First-principles data

Within vdW-DF-C09, hexagonal IrScY (No. 189) is found to have a calculated band gap Eg of 0.00 eV.